First-principles data

| Compound | Symmetry | System | Functional | Remark | Result |
|---|---|---|---|---|---|
| rhombohedral Y$_8$AsTe$_4$Se$_3$ | R$\bar{3}$m | - | r²SCAN+rVV10 | - | bulk resistivity times mean free path along the axis where the product is largest 48.3 ×10⁻¹⁶ Ω m² |
| Mg6Cu7 | R-3m | - | r²SCAN | - | ⟨q$_{Bader}$⟩(Mg) 1.44 e; ⟨q$_{Bader}$⟩(Cu) -1.17 e |
| monoclinic BaCo$_2$(PO$_4$)$_2$·H$_2$O | C2 | - | r²SCAN+U | - | per-atom electron population of the occupied Ba(5p) states 6.0; occupied Ba 5p band centre relative to the VBM -10.75 eV; per-atom electron population of the occupied Co(3d) states 7.2; occupied Co 3d band centre relative to the VBM -2.23 eV; per-atom electron population of the occupied H(1s) states 0.4; occupied H 1s band centre relative to the VBM -8.30 eV |
| Lu2Ti2O5Se2 | I4/mmm | - | r²SCAN | - | EFG V$_{zz}$ (Lu) 11.9 ×10²¹ V/m²; electric field gradient asymmetry η at the lutetium nucleus 0.00; Lu NQCC (absolute value) 1005 MHz; highest pure quadrupole resonance frequency of lutetium 215 MHz; EFG V$_{zz}$ (Ti) 2.71 ×10²¹ V/m²; electric field gradient asymmetry η at the titanium nucleus 0.00 |
| tetragonal Ru$_4$PtGa$_5$ | P4/mmm | Ru-99 Mossbauer data | r²SCAN | - | site-averaged isomer shift δ$_{IS}$ (rel. to Ru metal) -0.60 mm/s |
| tetragonal Pd$_9$Ga$_2$Bi | P4/mmm | - | r²SCAN | - | E$_{form}$ -0.39 eV/atom |
| RbBaTaO4 | P21/m | - | r²SCAN+rVV10 | - | per-atom electron population of the occupied O(2p) states 5.0; occupied O 2p band centre relative to the VBM -1.21 eV |
| SrZrBi3 | Pbcm | - | r²SCAN+rVV10 | - | bulk resistivity times mean free path along the axis where the product is largest 283 ×10⁻¹⁶ Ω m² |
| Sr3LaFe2Ta2O12 | P1 | - | r²SCAN+U | - | volume 12.8 Å3/atom |
| Eu(SO4)F | Pnma | - | r²SCAN | - | EFG V$_{zz}$ (S) 1.69 ×10²¹ V/m²; electric field gradient asymmetry η at the sulfur nucleus 0.73; S NQCC (absolute value) 2.83 MHz; highest pure quadrupole resonance frequency of sulfur 1.54 MHz; EFG V$_{zz}$ (F) 5.38 ×10²¹ V/m²; electric field gradient asymmetry η at the fluorine nucleus 0.56 |
| monoclinic Sr$_2$Ir$_2$Ga$_2$B | C2/m | - | r²SCAN | - | nearest-neighbour Ir–B distance 1.93 angstrom; nearest-neighbour Ir–Ga distance 2.48 angstrom; nearest-neighbour Sr–B distance 2.94 angstrom |
| monoclinic BiRhBr$_6$ | C2 | - | r²SCAN+rVV10 | - | E$_{form}$ -0.66 eV/atom |
| Rb2BaSnSe4 (rubidium barium tin selenide) | No. 121 | - | HSE06 | - | computed bandgap 2.80 eV |
| trigonal InCrTeO$_6$ | P$\bar{3}$1c | - | r²SCAN+U | - | shear modulus μ 87.6 GPa; Young's modulus (Y) 225 GPa; Poisson's ratio ν 0.29; mass density 6.29 g/cm³; hydrostatic bulk modulus 171 GPa; universal anisotropic index 0.19 |
| tetragonal PrCoSi | P4/nmm | - | r²SCAN | - | average Bader volume per Pr atom 24.0 Å^3; average Bader volume per Co atom 13.6 Å^3; average Bader volume per Si atom 20.8 Å^3 |
| La2Pt6CuB | R-3m | - | r²SCAN | - | reflectance (λ = 450 nm) 48 %; reflectance (λ = 550 nm) 56 %; reflectance (λ = 633 nm) 56 %; reflectance (λ = 650 nm) 55 % |
| orthorhombic Cu$_2$AlF$_6$ | Pnnm | - | r²SCAN+U | - | net magnetization 0.11 Bohr magnetons per atom |
| rhombohedral MnCr$_2$HfS$_6$ | R3 | - | r²SCAN | - | CBM effective mass 1.30 m0 |
| orthorhombic Sr$_2$Mn$_2$O$_4$Te | Pnma | - | r²SCAN | - | unsigned on-site spin magnetic moment (Mn, w/ SOC) 3.11 μ_B |
| hexagonal Al$_3$BC | P6$_3$/mmc | - | r²SCAN | - | bulk modulus B 153 GPa |
| trigonal Sr(BF$_4$)$_2$ | P$\bar{3}$m1 | - | r²SCAN+rVV10 | elastically unstable | 11 component of the elastic stiffness tensor in Voigt notation 76.3 GPa; 12 component of the elastic stiffness tensor in Voigt notation 23.6 GPa; 13 component of the elastic stiffness tensor in Voigt notation 16.0 GPa; 33 component of the elastic stiffness tensor in Voigt notation 29.6 GPa; 44 component of the elastic stiffness tensor in Voigt notation 18.4 GPa; 14 component of the elastic stiffness tensor in Voigt notation -28.6 GPa |
| LiGaSeS | Cc | - | r²SCAN | - | average Bader volume per Li atom 3.7 Å^3; average Bader volume per Ga atom 13.5 Å^3; average Bader volume per Se atom 36.3 Å^3; average Bader volume per S atom 32.8 Å^3 |
| tetragonal GaHfTe | P4/nmm | - | r²SCAN | metallic, and in good metals electrons carry most of the heat | K/G 1.56; longitudinal elastic wave velocity (v$_l$) 4.20 km/s; transverse acoustic velocity 2.47 km/s; average sound velocity 2.74 km/s; θ$_D$ 293 K; amorphous limit of the lattice thermal conductivity 0.66 W/m·K |
| monoclinic Ag$_6$TeS$_2$ | C2/m | - | HSE06 | - | computed bandgap 0.47 eV |
| Nb4CAs2 | Pbam | - | r²SCAN | - | EFG V$_{zz}$ (C) -0.39 ×10²¹ V/m²; electric field gradient asymmetry η at the carbon nucleus 0.27; EFG V$_{zz}$ (As) 7.21 ×10²¹ V/m²; electric field gradient asymmetry η at the arsenic nucleus 0.35; As NQCC (absolute value) 54.2 MHz; highest pure quadrupole resonance frequency of arsenic 27.7 MHz |
| EuPt4B | P6/mmm | 151Eu Mössbauer spectrum | r²SCAN | - | ⟨δ⟩ relative to EuF$_3$ -6.8 mm/s |
| LiLaPu2N4 | Cmcm | - | r²SCAN | - | nearest-neighbour Li–N distance 1.95 angstrom; nearest-neighbour Pu–N distance 2.24 angstrom; nearest-neighbour La–N distance 2.57 angstrom |
| hexagonal Y$_3$Mg$_3$CuGa$_2$ | P$\bar{6}$2m | - | r²SCAN | - | reflectance dip wavelength 610 nm; R at the reflectance dip 57 % |
| triclinic C$_{14}$H$_{18}$Ag$_2$I$_4$N$_2$ | P$\bar{1}$ | - | r²SCAN+rVV10 | - | electron effective mass m* along a direction tilted 10° from the reciprocal axis a* 2.0 m0; conduction-band effective mass at 12° to the b direction 6.3 m0; m$_e$* (13° from c*) 15 m0 |
| RbAmS2 | P63/mmc | - | r²SCAN+rVV10 | - | net magnetization 1.50 Bohr magnetons per atom |
| monoclinic Ba$_3$Sc$_2$(PO$_4$)$_4$ | P2$_1$/c | - | r²SCAN | - | average Bader volume per Ba atom 25.2 Å^3; average Bader volume per Sc atom 8.4 Å^3; average Bader volume per P atom 2.8 Å^3; average Bader volume per O atom 15.7 Å^3 |
| V6RhAu | Pm-3 | - | r²SCAN | - | per-atom electron population of the occupied V(3d) states 4.0; band center ε_3d − E$_F$ of occupied V states -1.69 eV; per-atom electron population of the occupied Rh(4d) states 8.2; band center ε_4d − E$_F$ of occupied Rh states -3.60 eV; per-atom electron population of the occupied Au(5d) states 9.4; band center ε_5d − E$_F$ of occupied Au states -6.24 eV |